First-principles data

compound, symmetry, theory, remark, result
TiPt2Zn, P4/mmm, r2SCAN meta-GGA, -, maximum on-site magnetic moment 0.71 μB; spontaneous magnetization 0.00 T; absolute value of the spin polarization at EF 0.00 %; energy of the lowest non-ferromagnetic order relative to the ferromagnetic state -27 meV per magnetic atom
IrO24Ti11, No. 47, r²SCAN+U, -, maximum on-site magnetic moment 0.44 μB; spontaneous magnetization 0.00 T; energy of the lowest non-ferromagnetic order relative to the ferromagnetic state -1 meV per magnetic atom
TaFeSn, F-43m, r2SCAN meta-GGA, -, maximum on-site magnetic moment 1.59 μB; spontaneous magnetization 0.22 T; absolute value of the spin polarization at EF 100 %; energy of the lowest non-ferromagnetic order relative to the ferromagnetic state 18 meV per magnetic atom
Mg3S8, R-3, r²SCAN+rVV10, -, maximum on-site magnetic moment 0.12 μB; spontaneous magnetization 0.00 T; absolute value of the spin polarization at EF 0.00 %; energy of the lowest non-ferromagnetic order relative to the ferromagnetic state -6 meV per magnetic atom
Mg32CrV7O40, P2/m, r²SCANh, the magnetic order is undecided, maximum on-site magnetic moment 3.14 μB; spontaneous magnetization 0.02 T; energy of the lowest non-ferromagnetic order relative to the ferromagnetic state -42 meV per magnetic atom
La3InC24, P-6m2, r²SCAN+rVV10, the magnetic order is undecided, maximum on-site magnetic moment 0.06 μB; spontaneous magnetization 0.01 T; absolute value of the spin polarization at EF 0.00 %
O7Pu2Sr3, No. 36, r²SCAN+rVV10, the magnetic order is undecided, maximum on-site magnetic moment 3.54 μB; spontaneous magnetization 0.48 T; energy of the lowest non-ferromagnetic order relative to the ferromagnetic state 0.0 meV per magnetic atom
S13TiZn12, No. 82, HSE06 hybrid DFT, the magnetic order is undecided, maximum on-site magnetic moment 1.45 μB; spontaneous magnetization 0.00 T
Mg3O16V9, No. 115, r2SCAN meta-GGA, the magnetic order is undecided, maximum on-site magnetic moment 1.64 μB; spontaneous magnetization 0.04 T; energy of the lowest non-ferromagnetic order relative to the ferromagnetic state -41 meV per magnetic atom
Ge7Ni22S4, No. 8, r²SCAN+rVV10, the magnetic order is undecided, maximum on-site magnetic moment 0.25 μB; spontaneous magnetization 0.02 T; absolute value of the spin polarization at EF 7 %; energy of the lowest non-ferromagnetic order relative to the ferromagnetic state 0.0 meV per magnetic atom
VMoAl3Si, Pc, r2SCAN meta-GGA, -, maximum on-site magnetic moment 1.67 μB; spontaneous magnetization 0.00 T; absolute value of the spin polarization at EF 0.00 %; energy of the lowest non-ferromagnetic order relative to the ferromagnetic state -112.9 meV per magnetic atom
AcC2Co, No. 38, r2SCAN meta-GGA, the magnetic order is undecided, maximum on-site magnetic moment 0.24 μB; spontaneous magnetization 0.00 T; absolute value of the spin polarization at EF 0.00 %; energy of the lowest non-ferromagnetic order relative to the ferromagnetic state 0.0 meV per magnetic atom
K3Ni2O6Ta, No. 12, r²SCAN+U, the magnetic order is undecided, maximum on-site magnetic moment 1.70 μB; spontaneous magnetization 0.30 T; energy of the lowest non-ferromagnetic order relative to the ferromagnetic state 0.0 meV per magnetic atom
AgO2Pd, No. 141, r2SCAN meta-GGA, the magnetic order is undecided, maximum on-site magnetic moment 0.20 μB; spontaneous magnetization 0.00 T; absolute value of the spin polarization at EF 0.00 %; energy of the lowest non-ferromagnetic order relative to the ferromagnetic state -2 meV per magnetic atom
Sr2Rh3, R-3m, r2SCAN meta-GGA, -, maximum on-site magnetic moment 0.69 μB; spontaneous magnetization 0.00 T; absolute value of the spin polarization at EF 0.00 %; energy of the lowest non-ferromagnetic order relative to the ferromagnetic state -8 meV per magnetic atom
CoSiTc2V2, No. 164, r2SCAN meta-GGA, -, maximum on-site magnetic moment 1.15 μB; spontaneous magnetization 0.15 T; absolute value of the spin polarization at EF 96 %; energy of the lowest non-ferromagnetic order relative to the ferromagnetic state 36 meV per magnetic atom
BaTi4O6, P4/mmm, r²SCAN+U, -, maximum on-site magnetic moment 0.67 μB; spontaneous magnetization 0.00 T; energy of the lowest non-ferromagnetic order relative to the ferromagnetic state -31 meV per magnetic atom
Mo2O26W4Y5, No. 2, r²SCAN+U, the magnetic order is undecided, maximum on-site magnetic moment 0.72 μB
Nb7Ni3O20, No. 2, r2SCAN meta-GGA, the magnetic order is undecided, maximum on-site magnetic moment 1.62 μB; spontaneous magnetization 0.17 T; absolute value of the spin polarization at EF 69 %; energy of the lowest non-ferromagnetic order relative to the ferromagnetic state 3 meV per magnetic atom
BiNi6PbPt24, No. 123, r2SCAN meta-GGA, the magnetic order is undecided, maximum on-site magnetic moment 1.24 μB; spontaneous magnetization 0.28 T; absolute value of the spin polarization at EF 5 %
BaCa7Nb8F48, P1, r2SCAN meta-GGA, the magnetic order is undecided, maximum on-site magnetic moment 0.49 μB; spontaneous magnetization 0.08 T; energy of the lowest non-ferromagnetic order relative to the ferromagnetic state 0.0 meV per magnetic atom
Ca6FIn2N, No. 225, r2SCAN meta-GGA, the magnetic order is undecided, maximum on-site magnetic moment 0.11 μB; spontaneous magnetization 0.03 T; absolute value of the spin polarization at EF 16 %
Ru3Sc2Si, No. 166, r2SCAN meta-GGA, the magnetic order is undecided, maximum on-site magnetic moment 0.31 μB; spontaneous magnetization 0.00 T; absolute value of the spin polarization at EF 0.00 %; energy of the lowest non-ferromagnetic order relative to the ferromagnetic state -3.6 meV per magnetic atom
Co13GeN3Zn2, No. 12, r2SCAN meta-GGA, the magnetic order is undecided, maximum on-site magnetic moment 2.22 μB; spontaneous magnetization 0.95 T; absolute value of the spin polarization at EF 38 %; energy of the lowest non-ferromagnetic order relative to the ferromagnetic state 3 meV per magnetic atom